formula	system	theory	remark	apparent reaction barrier measured from the isolated neutral dangling bond and gaseous HCl [eV]
unsaturated bond on a Si atom bonded to three other Si atoms, close to the interface of HfSiO₄ on Si(001)	0.5 Å into the Si from interface 2, the lower (001) face of Si against HfSiO4, total charge 0, reaction: Si• + HCl → Si-Cl + H	r2SCAN+rVV10	one path at one site in one model; a route with other bond changes is lower; the released atom ends up bonded, not free; not checked against measurements	0.44